Formula  Theory  Remark  Result
the Σ33 (554)[1-10] symmetric tilt grain boundary in fcc Cu  r²SCAN  this method missed its lab check  grain boundary energy 0.562 J m⁻²; excess volume per unit area 0.22 Å
the asymmetric 48.6° grain boundary (2 -5 0)/(-14 -1 8) (Σ87) in bcc Mo  r²SCAN  not checked against measurements  grain boundary energy 2.3 J m⁻²
the Σ73 (11 -3 4)[11-2] symmetric tilt grain boundary in bcc W  RPBE  the same calculation in r2SCAN missed its lab check  grain boundary energy 2.447 J m⁻²